{"formula": "Ti8ON3", "sg": "#12", "xc": "r2SCAN", "ħω_p [eV]": 3.21, "rms band velocity at the Fermi level [×10⁵ m/s]": 2.32, "ρλ [×10⁻¹⁶ Ω m²]": 12.4, "lowest plasma frequency ωp [eV]": 2.83, "largest intraband plasma frequency [eV]": 3.84, "figure of merit ρλ along the optimal transport axis [×10⁻¹⁶ Ω m²]": 9.38}
{"formula": "Ba2RhIrGa6", "sg": "#12", "xc": "r2SCAN", "K0 [GPa]": 81}
{"formula": "Y4InN3", "sg": "#194", "xc": "r2SCAN", "elastic tensor component C11 [GPa]": 235, "elastic tensor component C12 [GPa]": 69.0, "elastic tensor component C13 [GPa]": 56.9, "elastic tensor component C33 [GPa]": 224, "elastic tensor component C44 [GPa]": 72.2}
{"formula": "CsLaMo2O8", "sg": "#164", "xc": "r2SCAN", "average Bader charge of Cs [e]": 0.91, "average Bader charge of La [e]": 2.30, "average Bader charge of Mo [e]": 2.72, "average Bader charge of O [e]": -1.08}
{"formula": "SrZn3(CO3)4", "sg": "R32", "xc": "r2SCAN", "elastic tensor component C11 [GPa]": 195, "elastic tensor component C12 [GPa]": 142, "elastic tensor component C13 [GPa]": 77.2, "elastic tensor component C33 [GPa]": 129, "elastic tensor component C44 [GPa]": 26.5, "elastic tensor component C14 [GPa]": 10.0}
{"formula": "Rb2Pb(SeO4)2", "sg": "#166", "xc": "HSE06", "calculated bandgap energy [eV]": 5.3}
{"formula": "Zr2BiP", "sg": "#160", "xc": "r2SCAN", "remark": "metallic, and in good metals electrons carry most of the heat", "K/μ": 1.67, "speed of sound (longitudinal) [km/s]": 5.03, "transverse sound velocity [km/s]": 2.90, "average speed of sound [km/s]": 3.22, "characteristic Debye temperature Θ [K]": 342, "κph,min [W/(m·K)]": 0.77}
{"formula": "LaNi9Si4", "sg": "#140", "xc": "r2SCAN", "real permittivity ε′ at 633 nm": -1.9, "optical dielectric constant (imaginary part, 633 nm)": 14}
{"formula": "Mg2B24C", "sg": "P-4n2", "xc": "r2SCAN", "ΔE_hull [meV/atom]": 0.0, "cohesive energy [eV per atom]": 6.07, "density [g/cm3]": 2.62}
{"formula": "Co4RhS8", "sg": "#12", "xc": "r2SCAN", "V/N [Å^3/atom]": 15}
{"formula": "UZrSe4", "sg": "C2/m", "xc": "r²SCAN+rVV10", "magnitude of the U spin magnetic moment with spin-orbit coupling [Bohr magnetons]": 1.83, "net spin magnetic moment including spin–orbit interaction [μB per formula unit]": 1.91}
{"formula": "NpTeI", "sg": "Pmmn", "xc": "r²SCAN+rVV10", "effective electron mass in the b direction [m_0]": 2.8, "effective electron mass in the a direction [m_0]": 2.9, "electron effective mass along c [m_0]": 6.6}